Computed values

[OFR2] Cr2Ni9W [P-3m1, trigonal] (remark: doubtful: it includes the strain energy of another functional's geometry): mixing enthalpy with respect to Pm-3m CrNi3 and Pm-3m WNi3 = -54.53 meV/atom